gaseous trimethylantimony (SbMe3), Sb atom (bonded to 3 C), in the isolated-molecule limit by HSE06 ΔSCF on r2SCAN+rVV10 geometries (remark: its lab check passed, but lacked some of these elements) -> core-level Sb 3d5/2 binding-energy shift (relative to Sb bonded to 3 H in gaseous SbH3) -1.15 eV
gaseous triethylantimony (SbEt3), Sb atom (bonded to 3 C), in the isolated-molecule limit by RPBE ΔSCF on r2SCAN+rVV10 geometries (remark: its lab check passed, but lacked some of these elements) -> core-level Sb 3d5/2 binding-energy shift (relative to Sb bonded to 3 H in gaseous SbH3) -1.61 eV
gaseous antimony tribromide (SbBr3), Sb atom (bonded to 3 Br), isolated molecule by PBEsol ΔSCF on r2SCAN+rVV10 geometries (remark: its lab check passed, but lacked some of these elements) -> core-level Sb 3d5/2 binding-energy shift (relative to Sb bonded to 3 H in gaseous SbH3) 1.60 eV